MgZn5S6 (P3m1) was studied in MS2 (remark: doubtful: it includes the strain energy of another functional's geometry), where its formation energy per atom equals -0.93 eV/atom.
B2S2Te (I41md) was studied in DFT-PBE, where its formation energy per atom equals -0.13 eV/atom.
Within DFT-PBEsol, CaMg₄Sc (F4̄3m, #216) is found to have a formation energy per atom of -0.02 eV/atom.
Within DFT-r2SCAN, Ti₂WNbRu₄ (Pmmm, #47) is found to have a formation energy per atom of -0.42 eV/atom.